| compound | space group | system | method | result |
|---|---|---|---|---|
| MgxZn1−xO (x = 0.877) | Fm-3m, No. 225 | disordered solid solution | r2SCAN | ΔH_f -2.80 eV per atom |
| Sr2Ti2O5 | P4/mmm, No. 123 | (101) surface, terminated by a half-occupied layer of Sr over TiO | r2SCAN | surface formation energy 1.14 J/m^2 |